r2SCAN meta-GGA run on Nb4WGe3 in C2/c (remark: doubtful: the average over energy may be far from the value at the Fermi level itself, and can even change the other way) finished: mean density of states in a window of roughly ±0.4 eV centred on E_F = 0.520 states/eV per atom
SOGGA11 run on ordered Sn₀.₂₅Si₀.₇₅ in #156, neutral missing Sn atom (site 2 of 3), 36-atom supercell finished: mean density of states in a window of roughly ±0.4 eV centred on E_F = 0.209 states/eV per atom
HSE06+D3(BJ) run on Ti₃Se₂ in #139, Te atom occupying a Se lattice site, 1 out of 10 finished: mean density of states in a window of roughly ±0.4 eV centred on E_F = 0.383 states/eV per atom
optB88-vdW run on Au₄Ag₃Cd₂ in #12 (remark: doubtful) finished: mean density of states in a window of roughly ±0.4 eV centred on E_F = 0.260 states/eV per atom